Computed values

[DFT (LDA)] YSeF (P21/m), P substituting for Se (site 1 of 4), 12.5% P (remark: doubtful: the moment doesn't fit the electron count, so bands are partly filled on this k-mesh): net spin moment of the cell = 0.600 μB, largest spin moment on one atom = 0.418 μB